Computed values

- Zn4Sn2SiGeO12 in R3, No. 146: MACE-MPA-0+D3(BJ) (machine-learned potential) (remark: doubtful: the cell and its end members may not have kept one structure) energy of mixing from Zn2SnGeO6 and Zn2SnSiO6 in the R3 structure 2.639 meV/atom